crystal & space group & system & functional & remark & result & experiment \\
\hline
Hf$_{3}$V$_{3}$Ag$_{4}$ & Amm2, orthorhombic & - & MACE-MPA-0 (machine-learned potential) & - & VRH shear modulus G 30.04 GPa; isotropic Young's modulus in the Voigt–Reuss–Hill (VRH) scheme 81.64 GPa; ω$_{max}$(Γ) of the simulation cell 172.8 cm^-1; energy of mixing ΔE$_{mix}$ (reference states: V$_{3}$Ag$_{2}$ and Hf$_{3}$Ag$_{2}$, both in space group I4/mmm) -16.01 meV per atom; VRH Poisson's ratio 0.359; longitudinal sound velocity v$_{l}$ (polycrystalline) 3.608 km s⁻¹ & - \\
trilithium phosphate (Li$_{3}$PO$_{4}$) & I$\bar{4}$2m, tetragonal & - & HSE06+BSE & - & binding energy of the lowest zero-momentum exciton 1.606 eV; E$_{opt}$ (first bright exciton) 7.709 eV; BSE refractive index at 589 nm 1.657 & Li3PO4 (lithiophosphate, Pmn21): refractive index 1.557 (at 589 nm, middle principal value) \\
SrMg$_{2}$As$_{2}$(11$\bar{2}$0) slab & P$\bar{3}$m1, trigonal & 13.2 Å thick layer & HISS & doubtful: it includes the strain energy of another functional's geometry & E$_{surf}$ 0.86 J m⁻² & - \\
Zr$_{10}$NiSnSb$_{4}$ & C2, monoclinic & neutral zirconium-site vacancy (15-fold site), supercell of 32 atoms & r2SCAN-L & - & near-Fermi-level density of states (DOS, window half-width ≈ 0.4 eV) 0.912 states/eV per atom & - \\
YTaAl & P4/nmm, tetragonal & neutral yttrium-site vacancy, 24-atom supercell, referenced to the pure elements & MACE-MPA-0 (machine-learned potential) & - & defect formation energy 3.09 eV & - \\
Hf4S4Te3Se & - & sheet & DFT (r2SCAN) & - & computed band gap 0.45 eV & - \\
pseudobrookite-type aluminium titanate & - & copper replacing aluminum, 1 out of 12 & DFT (PBEsol) & doubtful: the cell isn't fully relaxed & ΔE$_{sub}$ 7.38 eV & - \\
ordered TiTa$_{0.5}$Nb$_{0.5}$C$_{2}$(110) slab & P4mm, tetragonal & 4.4 Å thick layer & DFT (PBEsol) & - & E$_{vac}$ − E$_{F}$ 3.58 eV & - \\
Ta3Nb2VAs3P3 & C2 & - & DFT (r2SCAN) & - & a-axis lattice constant 4.763 Å; length of lattice vector b 11.50 Å; c-axis length 7.521 Å; lattice parameter β (conventional cell) 108.4 degrees & - \\
In$_{2}$Ga$_{5}$P$_{2}$As$_{5}$ & Cm, monoclinic & - & DFT (r2SCAN) & - & a-axis lattice constant 13.44 Å; length of lattice vector b 4.046 Å; c-axis length 12.18 Å & - \\
Ca$_{2}$Mg$_{3}$La & P4/mmm, tetragonal & - & DFT (r2SCAN) & - & a-axis lattice constant 3.881 Å; c-axis length 12.55 Å; crystal density 2.566 g cm⁻³; mean NN distance 3.440 Å; minimum atomic pair distance r$_{min}$ 3.429 Å & - \\
Ca$_{4}$BiAsO & Cmcm, orthorhombic & - & DFT (PBEsol) & - & ΔE$_{f}$ -1.65 eV atom⁻¹ & - \\